Computed values

According to DFT-r2SCAN, orthorhombic Pd₅Pt₆Bi [Immm] has an atomic volume of 15.8 A^3/atom.
According to DFT-r2SCAN, orthorhombic BaMg₄Ga [Pmma] has an atomic volume of 27.3 A^3/atom.
According to DFT-r2SCAN, orthorhombic copper germanide [Imm2] has an atomic volume of 12.5 A^3/atom.
According to r2SCAN+rVV10, rhombohedral GaZr₄S₈ [R3̄m] has an atomic volume of 22.9 A^3/atom.
According to DFT-r2SCAN, tetragonal Y₃Co₂Au [P4/mmm] has an atomic volume of 20.7 A^3/atom.
At the DFT-r2SCAN level, Sc2Ni3Al9 [C2/c] shows an atomic volume of 14.8 A^3/atom.
According to DFT-r2SCAN, tetragonal Ti₂Ir₅ZnB₂ [P4/mbm] has an atomic volume of 12.8 A^3/atom.
At the r2SCAN+rVV10 level, monoclinic Tl₂InPuS₄ [P2/m] shows an atomic volume of 25.5 A^3/atom.